Calculated properties

Within r2SCAN, SnNiErLi [F-43m] is found to have a total magnetic moment per atom of 0.75 μB/atom.

Within r2SCAN, ordered KI0.5Br1.5 [C2/m] is found to have a highest Γ-point phonon frequency of the simulation cell of 181.2 cm⁻¹.

A 2D sheet of Sb2CrS6 [C2/m] (1 layer thick) was studied in r2SCAN, where its total magnetic moment per atom equals 0.25 μB/atom.

Within PBEsol, a nickel atom occupying a palladium lattice site (12-fold site) in Pd5YSi [P4/mmm] (1 out of 20) is found to have a substitution energy of 1.08 eV.

In6Au2AgNi3Pd3 [R3] was studied in HSE06, where its mean atomic volume equals 18.1 A^3/atom.

A slab cut parallel to the (110) plane of CuNi2Sb (~10 Å thick, outermost Cu replaced by Ag) was studied in r2SCAN, where its mean density of states in a window of roughly ±0.2 eV centred on E_F equals 0.601 states/eV per atom.

Within PBEsol, a platinum atom occupying a palladium lattice site (site 4 of 4) in Pd9Ti2Y [P4/mmm] (1 out of 18) is found to have a substitution energy of -0.30 eV.

Y3Ge2 [P4/mbm] was studied in PBEsol, where its ΔH_f equals -0.86 eV per atom.

A slab cut parallel to the (110) plane of Mg3Sr4 (~9 Å thick, outermost Mg replaced by Ca) was studied in PBEsol, where its average distance from each atom to its closest neighbor equals 3.438 Å, its geometric thickness (center to center of the outermost atoms) equals 6.283 Å and its minimum distance d_min from a substitution site to any atom in the rest of the slab equals 3.334 Å.

Within N12, Sr2Sn3O8 [C2/m] is found to have a ΔH_f of -2.13 eV per atom.

A sheet of SiSbSe3 [R-3] (1 layer) was studied in HSE06+D3, where its cleavage energy E_cl equals 0.20 J m-2.

Nb6Mo5Mn [Immm] was studied in SevenNet-l3i5 (machine-learned potential), where its ΔH_f equals -0.09 eV per atom.

A silicon atom occupying a germanium lattice site in Al6FeGe2 [P31m] (1 out of 12) was studied in r2SCAN, where its substitution energy equals -0.06 eV.

A sheet of HfNAt [Pmmn] (1 layer) was studied in SCAN+rVV10, where its electron effective mass equals 0.26 m₀.

A neutral magnesium antisite on the scandium site in ScMg7 [I4/mmm] (supercell of 72 atoms, under magnesium-rich conditions) was studied in HSE06 (remark: doubtful: it includes the strain energy of another functional's geometry), where its formation energy E_f equals 0.40 eV.

Within r2SCAN, a sulfur atom occupying a carbon lattice site in α-AlTi3C2 (1 out of 16) is found to have a mean density of states in a window of roughly ±0.4 eV centred on E_F of 0.326 states/eV per atom.

Within AM05, a tantalum atom occupying a tungsten lattice site (site 1 of 2) in Ir3Ru3W2 [P-6m2] (1 out of 6) (remark: doubtful: it includes the strain energy of another functional's geometry) is found to have a substitution energy of -0.66 eV.

Within mBEEF, Rh3MnTi4 [P4/mmm] (remark: doubtful: it includes the strain energy of another functional's geometry) is found to have a ΔH_f of -0.74 eV per atom.

Within AM05, an aluminum atom occupying a gallium lattice site in Ga2Mg5 [C2/c] (1 out of 8) (remark: doubtful: it includes the strain energy of another functional's geometry) is found to have a substitution energy of 0.58 eV.

Zn4Mg8Sr [I4/mmm] was studied in r2SCAN, where its unit-cell edge length a equals 9.803 Å and its lattice parameter c equals 5.620 Å.

Within MACE-MPA-0 (machine-learned potential), Zn substituting for In in In2Si2O7 [Fd-3m] (1 in 8) is found to have a substitution energy of 0.66 eV.

Within SevenNet-l3i5 (machine-learned potential), Pt4Fe [I4/m] is found to have a mean atomic volume of 14.8 A^3/atom.

Within r2SCAN, a neutral Ir vacancy in Ca5Ir2Bi [Fmmm] (32-atom cell) is found to have a mean density of states in a window of roughly ±0.4 eV centred on E_F of 0.441 states/eV per atom.

Within r2SCAN+SOC, the neutral magnesium vacancy (next to 1 Au, 5 La, 4 Mg and 2 Ni) in AuNiLa2Mg4 [Amm2] (32-atom cell, μ_i = μ_i(pure element)) is found to have a formation energy E_f of 1.69 eV.